First-principles data

Calculations on the Be–P complex in Al8Ga28N36 with VASP (PBE+U) yield a level above the valence edge of 0.8698 eV, a DLTS peak temperature of 383 K, a luminescence energy of 2.48 eV and a radiative electron capture coefficient of 0.953 10⁻¹³ cm³/s. With r²SCAN+rVV10, we obtain for As2O3 (Cc, monoclinic) a hole self-trapping energy of 0.14 eV and a depth of the self-trapped hole's level of 1.09 eV.